{"compound": "Y5Au2Si2", "space_group": "Cmce", "system": "(201) surface", "method": "r2SCAN", "E_surf [J/m2]": 1.20}
{"compound": "monoclinic AgAs2", "space_group": "#14", "method": "HSE06", "theoretical minimum direct energy gap [eV]": 1.20, "theoretical E_gap with SO coupling [eV]": 0.95}
{"compound": "triclinic Cu2C3S3 (100) surface", "space_group": "#2", "method": "r2SCAN", "workfunction [eV]": 5.36}
{"compound": "cubic Sc2RhGa (111) surface", "space_group": "#225", "method": "r²SCAN+rVV10", "E_surf [J/m2]": 1.57}